3C-SiC (F-43m), substitutional titanium impurity at the carbon site (Ti$_\text{C}$)
functional: r2SCAN with HSE06 band edges
remark: a charge may not be stable; this method missed its lab check
highest stable charge state: 3 e

native copper oxide modeled as Cu$_{2}$O(100) with 5.6 bridging OH nm⁻², reaction O-H* + HfCl4 → O-HfCl3* + HCl at a full inhibitor layer of butylphosphonic acid (bound by BuPO3H2 + OH* → PC4H10O3* + H2O; 5.6 per nm²), less one molecule per cell,, 1.43 nm² slab cell, gas phase at 10 Pa
functional: transition-state theory on optB88-vdW//r2SCAN+rVV10
remark: not checked against measurements; from a constrained structure, not a true saddle; the reference layer relaxed to a lower form; the true top may be higher; with estimated vibrations
Arrhenius activation energy referenced to the adsorbed state at 250 °C: 1.52 eV
decadic logarithm of the rate coefficient in s⁻¹ for reaction out of the adsorbed state at 250 °C: -2.2
log10 of the reactive uptake coefficient at 250 °C: -13.1

Be + Fe system (two neutral atoms in free space), unrestricted formalism, lowest electronic state obtained
functional: scalar-relativistic r2SCAN
number of spin-up minus spin-down electrons with the atoms 0.1 Å apart: 0.00
number of spin-up minus spin-down electrons with the atoms 0.125 Å apart: 0.00
number of spin-up minus spin-down electrons with the atoms 0.15 Å apart: 0.00
number of spin-up minus spin-down electrons with the atoms 0.2 Å apart: 0.00
number of spin-up minus spin-down electrons with the atoms 0.25 Å apart: 0.00
number of spin-up minus spin-down electrons with the atoms 0.3 Å apart: 0.00

fully passivated Si(100)-2×1 with one NH$_{2}$ on each dimer atom along one side of the row and one H on each along the other, band of the symmetric N-H stretch of NH2 bonded to Si (4 modes per cell) at the reacting site before the step N-H* + HfCl4 → N-HfCl3* + HCl, 1.2 nm² supercell
functional: PBEsol
remark: not checked against measurements; rough, from few k-points
in-plane IR intensity per cell (x + y): 30 km/mol

gaseous CFClBrI⁻, doublet, anion of: bromochlorofluoroiodomethane
functional: ωB97X-D3(BJ)
bromine–carbon–iodine angle: 114 deg
chlorine–carbon–fluorine angle: 108 deg
chlorine–carbon–iodine angle: 112 deg
fluorine–carbon–iodine angle: 106 deg

a-InZnO (In:Zn = 1:3), Zn atom (neighbours O at 1.97, 1.99, 2.00 and 2.05 Å; nearest metal Zn at 2.96 Å; 3.71 Å from the defect) at an O vacancy (charge +2; the missing O was bonded to 3 In and 1 Zn; nearest metals Zn at 1.7 Å, In at 2.6 Å, In at 2.7 Å, In at 2.8 Å and Zn at 3.2 Å)
functional: LAK on r2SCAN geometries
remark: such values missed their lab check; a learned potential made the glass; includes a lasting rearrangement of the glass
nuclear quadrupole coupling constant C_Q of ⁶⁷Zn: -18.6 MHz
electric field gradient asymmetry parameter: 0.76

(-111)-oriented monoclinic HfO$_{2}$ after surface hydroxylation (2.3 × 10¹⁴ terminal and 2.3 × 10¹⁴ bridging OH groups/cm²), N atom (in C6H18HfN3; bonded to 2 C and Hf) of reacted Hf(NMe2)4 (split into C6H18HfN3 (on Hf and O) and C2H7N (with H from the slab, with no bond to the surface)), 0.76 nm⁻² coverage
functional: r2SCAN on r2SCAN+rVV10 geometries
remark: other products may be lower
Q$_{Bader}$ of N (ground state): -1.29 e
Q$_{Bader}$ of N (final state, incl. core-hole charge): -1.21 e
number of electrons gained by the adsorbate on core-hole formation from Bader analysis, which overestimates the charge transfer: 0.22

the reaction Mo((CH3)3CN)Cl* → Mo((CH3)3CN)* + Cl* on Mo(110)
functional: r2SCAN+rVV10//rev-vdW-DF2
remark: this method puts whole depositions too far uphill; a bond is so stretched that an adsorbate may be little more than its pieces; a ligand is bound by another atom than usual
reaction energy for separately adsorbed reactants and products: -0.26 eV

extra Ca atom adsorbed on the terminating Ca/Si layer of CrB-type CaSi(001), ideal, unreconstructed surface
functional: r²SCAN
remark: this method missed its lab check on pure metals' adatoms; uses lower magnetic states in which it wasn't relaxed; this ideal face wouldn't be stable in equilibrium
E$_{m∥}$, migration barrier in the [100] direction: 0.75 eV
activation energy for diffusion along [100] (formation + migration), stoichiometric crystal at 300 °C: 1.22 eV
activation energy for migration across [100]: 0.94 eV
E$_{a}$ of diffusion ⊥ [100], formation energy included, stoichiometric crystal at 300 °C: 1.41 eV

third intermediate in the aqueous cleavage of the Si-O bond of Si(OH)3-OAl(OH)2(H2O) (a cluster model of a silicate of Al) by HF, 3 further explicit waters, etchant at 1 mol/L, associative path; at this point: adduct
functional: B3LYP-D4/C-PCM
Si–O_LG distance (LG: leaving group): 1.717 Å
interatomic distance between Si and F in the new bond: 1.692 Å
angle θ between the newly formed bond and the bond to the leaving group (LG): 91 deg

zincite (ZnO), substitutional gold impurity at the zinc site (Au$_\text{Zn}$), q = -1, Au relaxed off-site, no electron–phonon scattering, defect density 1e20 cm⁻³, T = 300 K, relaxation time approximation
functional: PBEsol (partly with r2SCAN force constants) + T-matrix and Boltzmann transport
remark: the same calculation in r2SCAN missed its lab check on dopants that give free carriers; the defect's scattering is probably a little low
phonon frequency at 50% cumulative lattice thermal conductivity: 2.3 THz
Λ$_{ph}$ at 50% cumulative κ$_{ph}$: 34 nm

an isolated pair of neutral La and Lu atoms, lowest electronic state found, positive if the Lu end is positive
functional: scalar-relativistic r2SCAN
dipole moment μ at an interatomic distance of 2.6 Å: -3.65 D